Calculated properties

Within DFT-r2SCAN, a Mg2Sc2Pt3(10-11) slab (R-3m) (11.6 Å film) is found to have a surface formation energy of 1.49 J m⁻².
Within DFT-PBEsol, SrO3 (Aea2) is found to have a bulk modulus B of 63 GPa.